Simulation summary

Q: What does optB88-vdW//rev-vdW-DF2 give for the reaction Mo(EtCp)2* + O* → Mo(EtCp)* + cyclo[C(CH2CH3)(O)CHCHCHCH]* on Mo(110) (remark: this method puts whole depositions too far uphill)?
A: The ΔEr (each adsorbed species calculated separately) is 1.64 eV.

Q: What does HSE06 on r2SCAN geometries give for an O atom (bonded to 3 In and 1 Zn; 3.38 Å from the defect) at interstitial H (charge -1; as a hydroxyl; nearest metals Zn at 2.2 Å, In at 2.4 Å, In at 2.6 Å, In at 2.7 Å and Ga at 3.0 Å) in amorphous In-Ga-Zn oxide (In:Ga:Zn = 3:1:2) (remark: such values missed their lab check; a learned potential made the glass; metals trap two of the electrons, and in HSE06 such forms are almost never as stable as charge +1)?
A: The ¹⁷O quadrupolar coupling constant C_Q is -2.23 MHz.

Task: estimate the scalar-relativistic LDA result for a free pair of neutral selenium atoms (lowest electronic state found, classical scattering, repulsive part of the potential, vs. center-of-mass energy) (remark: not checked against measurements).
Answer: momentum transfer cross-section σmt at a collision energy of 100 eV 4.13 Å², momentum transfer cross-section σmt at a collision energy of 300 eV 2.55 Å², momentum transfer cross-section σmt at a collision energy of 1000 eV 1.41 Å² and momentum transfer cross-section σmt at a collision energy of 3000 eV 0.735 Å²

Task: estimate the PBE0-D3(BJ) result for gaseous Bi(NMe2)3.
Answer: Bi-L bond length (L bound through N) 2.137 Å, intrinsic atomic orbital charge on the central Bi 1.09 e and atoms-in-molecules (AIM) charge of the central Bi atom 1.47 e